Crystal	Symmetry	Functional	Remark	Result
CdV2(P2O7)2	P-1, No. 2	r2SCAN+U	-	bulk modulus 85 GPa
MgRuSi	Fmmm, No. 69	r2SCAN meta-GGA	-	electrons per atom (filled shells, Ru 4d) 7.8; band centre from the Fermi level (filled shells, Ru 4d) -2.95 eV; electrons per atom (filled shells, Si 3p) 2.9; band centre from the Fermi level (filled shells, Si 3p) -4.46 eV
Y2(CN2)NI	Cmmm, No. 65	r2SCAN meta-GGA	-	volume 17 Å³/atom
Cs3MnF7	P4/mbm, No. 127	r2SCAN+U shifted to the HSE06 gap	-	onset of direct absorption at 1 per μm 5.60 eV; computed onset above band gap 1.57 eV; onset of direct absorption at 10 per μm 6.29 eV; direct absorption at 589 nm 0.00 per μm; efficiency of an ideal solar cell 0.5 μm thick by direct absorption 0.0 %
Sc5MgRu4	P4/mmm, No. 123	r2SCAN meta-GGA	-	elastic constant (C11) 224 GPa; elastic constant (C12) 62.7 GPa; elastic constant (C13) 60.5 GPa; elastic constant (C33) 124 GPa; elastic constant (C44) 41.4 GPa; elastic constant (C66) 36.8 GPa
LiTlMoF6	C2, No. 5	r2SCAN+U	-	energy of formation -2.7 eV/atom
Rb5BiO4F2	Amm2, No. 38	r2SCAN+rVV10	-	electron mass (along b) 0.81 m_e; electron mass (along c) 0.86 m_e; electron mass (along a) 1.1 m_e
FrAlP2S7	C2	r2SCAN+rVV10 shifted to the HSE06 gap	-	refractive index at 589 nm (nearly perpendicular to the ab plane) 2.16; refractive index at 589 nm (along b) 2.27; refractive index at 589 nm (at 5° from a) 2.34
RhRuO4	I41md, No. 109	r2SCAN meta-GGA	-	field gradient Vzz (Rh) -5.32 ×10²¹ V/m²; field gradient's asymmetry (Rh) 0.77; field gradient Vzz (Ru) 13.7 ×10²¹ V/m²; field gradient's asymmetry (Ru) 0.56; quadrupole coupling size (Ru) 152 MHz; highest NQR line (Ru) 43.2 MHz
Sr6Sb2AsSe	P21/c, No. 14	r2SCAN+rVV10	-	states at the Fermi level per eV per atom of its element (Sr 4d) 0.24; states at the Fermi level per eV per atom of its element (Sb 5s) 0.008; states at the Fermi level per eV per atom of its element (Sb 5p) 0.064; states at the Fermi level per eV per atom of its element (As 4s) 0.005; states at the Fermi level per eV per atom of its element (As 4p) 0.029; states at the Fermi level per eV per atom of its element (Se 4p) 0.016
La2Pt6Ga	C2/m, No. 12	r2SCAN meta-GGA	metallic, and in good metals electrons carry most of the heat	bulk over shear modulus 3.18; longitudinal sound speed 3.87 km/s; transverse sound speed 1.82 km/s; mean sound speed 2.05 km/s; Debye temperature 228 K; minimum lattice thermal conductivity 0.58 W/(m K)
Rh3PtGe4	Pm, No. 6	r2SCAN meta-GGA	-	unscreened plasma energy of free electrons 3.64 eV; least unscreened plasma energy over polarisations 1.85 eV; lowest plasmon 19.69 eV; sunlight absorbed by an opaque piece 51 %; daylight through a 10 nm film 20 %; width of hyperbolic range 0.22 eV
Sr8RhAu2	C2/m, No. 12	r2SCAN meta-GGA	-	computed band gap 0.0 eV
Sc3Hf5As8	R-3m, No. 166	r2SCAN meta-GGA	-	states at Fermi level with spin-orbit coupling 0.40 per eV per atom
MnPd7Sb2	I4/mmm, No. 139	r2SCAN meta-GGA	-	volume 17 Å³/atom
NaBeCl3	P-1, No. 2	r2SCAN+rVV10 shifted to the HSE06 gap	-	onset of direct absorption at 1 per μm 7.27 eV; computed onset above band gap 0.17 eV; onset of direct absorption at 10 per μm 7.93 eV; direct absorption at 589 nm 0.00 per μm; efficiency of an ideal solar cell 0.5 μm thick by direct absorption 0.0 %
RbTlZnBr4	P21/m	r2SCAN+rVV10 shifted to the HSE06 gap	-	refractive index at 589 nm (along b) 1.92; refractive index at 589 nm (nearly perpendicular to the bc plane) 1.93; refractive index at 589 nm (at 7° from c) 1.97
Nb5Co4P4	I4/m	r2SCAN meta-GGA	-	field gradient Vzz (Co) -1.83 ×10²¹ V/m²; field gradient's asymmetry (Co) 0.69; quadrupole coupling size (Co) 18.6 MHz; highest NQR line (Co) 3.78 MHz; field gradient Vzz (P) -1.16 ×10²¹ V/m²; field gradient's asymmetry (P) 0.68
Sc2FeNiGa4	Amm2	r2SCAN meta-GGA	-	states at the Fermi level per eV per atom of its element (Sc 3d) 0.63; states at the Fermi level per eV per atom of its element (Fe 3d) 0.88; states at the Fermi level per eV per atom of its element (Ni 3d) 0.37; states at the Fermi level per eV per atom of its element (Ga 4s) 0.019; states at the Fermi level per eV per atom of its element (Ga 4p) 0.22
YPt2Ge	Pnma, No. 62	r2SCAN meta-GGA	-	mean Bader basin volume (Y) 14.2 Å³; mean Bader basin volume (Pt) 22.2 Å³; mean Bader basin volume (Ge) 14.3 Å³
C12H10Br4Hg2N4	P-1	r2SCAN+rVV10 shifted to the HSE06 gap	-	refractive index at long wavelengths 2.01; electronic permittivity 4.06; refractive index at 589 nm 2.15; birefringence at long wavelengths 0.512; birefringence at 589 nm 0.672; Abbe number 8.1
YMg30VO32	P4/mmm, No. 123	r2SCAN+U	-	field gradient Vzz (Y) 0.23 ×10²¹ V/m²; field gradient's asymmetry (Y) 0.00; field gradient Vzz (V) 0.07 ×10²¹ V/m²; field gradient's asymmetry (V) 0.00; quadrupole coupling size (V) 0.088 MHz; highest NQR line (V) 0.019 MHz
CuNiFeF6	P42nm, No. 102	r2SCAN+U	-	net moment 0.3 μB/atom
NiCoCrO4	P4122	r2SCAN+U	-	elastic constant (C11) 307 GPa; elastic constant (C12) 129 GPa; elastic constant (C13) 178 GPa; elastic constant (C33) 265 GPa; elastic constant (C44) 90.1 GPa; elastic constant (C66) 19.0 GPa